Calculations on the reaction CH2NH* → CH2* + NH* on Ni-terminated δ-Ni2Si(100) (axes b < a < c) with optB88-vdW//rev-vdW-DF2 (remark: the same calculation in rev-vdW-DF2 missed its lab check) yield an activation barrier from the adsorbed reactant of 1.38 eV and an energy of the transition state relative to the gas-phase reactant of -0.10 eV. Calculations on the reaction CH2CCHCC* → CHCCHCC* + H* on Al/Rh-terminated RhAl(110) with RPBE//rev-vdW-DF2 yield an activation barrier from the adsorbed reactant of 0.62 eV. Calculations on bromine transfer from adsorbed MoOBr to the Si-terminated (10-11) surface of hexagonal MoSi2 to form adsorbed MoO with r2SCAN+rVV10//rev-vdW-DF2 (remark: the same calculation in rev-vdW-DF2 missed its lab check; the surface itself rearranges) yield an activation barrier from the adsorbed reactant of 0.80 eV. With rev-vdW-DF2, we obtain for the reaction Al(CH3)Cl2* → Al(CH3)Cl* + Cl* on Al-terminated Al3Ti(110) (remark: this method missed its lab check) an activation barrier from the adsorbed reactant of 0.23 eV and an energy of the transition state relative to the gas-phase reactant of -1.54 eV. With rev-vdW-DF2, we obtain for the reaction Cu(iPr-amd)* → Cu(CH3CH(CH2)NC(CH3)NCH(CH3)CH3)* + H* on Al-terminated θ-CuAl2(001) precovered with 15.9 Al per nm² (1.83 nm² cell, iPr-amd: N,N'-diisopropylacetamidinate) (remark: this method missed its lab check on clean surfaces' barriers) an activation barrier from the adsorbed reactant of 1.99 eV and an energy of the transition state relative to the gas-phase reactant of -2.63 eV. Calculations on the surface reaction CH3NHCH2_ads → CH3NHCH_ads + H_ads on single-crystal Ir(111) with r2SCAN+rVV10//rev-vdW-DF2 (remark: the same calculation in rev-vdW-DF2 missed its lab check) yield an activation barrier from the adsorbed reactant of 0.39 eV. With optB88-vdW//rev-vdW-DF2, we obtain for the reaction CH* → C* + H* on Si/Ti-terminated C54-TiSi2(131) (axes a < b < c) (remark: the same calculation in rev-vdW-DF2 missed its lab check) an activation barrier from the adsorbed reactant of 1.61 eV. Calculations on cyclo[CH(SiCl)CHCHCHCH](ads) → C5H5(ads) + SiCl(ads) over Si-terminated TaSi2 (10-12) with RPBE//rev-vdW-DF2 yield an activation barrier from the adsorbed reactant of 0.61 eV. Calculations on the reaction SiH2* → SiH* + H* on Sc/Si-terminated ScSi(010) (axes c < a < b) with rev-vdW-DF2 (remark: this method missed its lab check; the program warned about an electronic state; the barrier may be too low, as DFT didn't follow the whole path) yield an activation barrier from the adsorbed reactant of 0.20 eV. With optB88-vdW//rev-vdW-DF2, we obtain for the surface reaction CH2C(O)O_ads → CHC(O)O_ads + H_ads on single-crystal Mo(321) (remark: the same calculation in rev-vdW-DF2 missed its lab check) an activation barrier from the adsorbed reactant of 0.61 eV. With optB88-vdW//rev-vdW-DF2, we obtain for HCN* dissociation to CH* and N* on β-Mo2N(001) (Mo/N termination) (remark: the same calculation in rev-vdW-DF2 missed its lab check) an activation barrier from the adsorbed reactant of 1.72 eV and an energy of the transition state relative to the gas-phase reactant of -0.58 eV. With optB88-vdW//rev-vdW-DF2, we obtain for the reaction CH3NH2* → CH3NH* + H* on Ru(10-15) (remark: the same calculation in rev-vdW-DF2 missed its lab check) an activation barrier from the adsorbed reactant of 0.89 eV and an energy of the transition state relative to the gas-phase reactant of -0.67 eV.